DFT results

Crystal	Space group	System	Theory	Result
Sn$_{2}$Al$_{4}$La$_{3}$	C2/m, no. 12	-	r2SCAN	ΔH$_{f}$ -0.66 eV atom⁻¹
scheelite-type sodium perrhenate(0 0 1) slab	-	5.8 Å thin film	r2SCAN	surface formation energy 0.23 J m⁻²
gadolinium oxychloride (GdOCl)	P4/nmm, no. 129	(1 0 0)-oriented surface, 9.7 Å thin film	PBEsol	surface formation energy 0.82 J m⁻²
Zr$_{8}$C$_{2}$SO	C2/m, no. 12	-	PBEsol	ΔH$_{f}$ -1.06 eV atom⁻¹